Calculated properties

1. oxygen vacancy with 2 incorporated hydrogen atoms near the interface of amorphous Al2O3 on amorphous SiO2, z = 0.5 Å into amorphous SiO2, with z = 0 at interface 1: r²SCAN (remark: one site in one model; a metastable level in HSE06; includes a wider rearrangement of the stack; the same calculation in HSE06 missed its lab check) Fermi level above the amorphous Al2O3 VBM at which charge states -1 and -2 have equal formation energy 3.55 eV